Computed values

Calculations on oxygen vacancy near the Al2O3/Al0.25Ga0.75N(0001) interface (Al0.25Ga0.75N(0001)/a-Al2O3, Ga face, interface 1, 4.8 Å into a-Al2O3, site coordinated by 3 Al) with hybrid DFT (HSE06) (remark: one site in one model; this method missed its lab check; includes rebonding) yield an E_T,vert(+1→0) − E_V(Al0.25Ga0.75N) of 4.08 eV, an energy gained by relaxing the defect in charge state 0 from the geometry of charge state +1 of 1.57 eV, an E_T,vert(0→+1) − E_V(Al0.25Ga0.75N) of 0.65 eV, an energy gained by relaxing the defect in charge state +1 from the geometry of charge state 0 of 1.86 eV and a ΔQ between the relaxed geometries of charge states +1 and 0 of 5.8 amu^½ Å.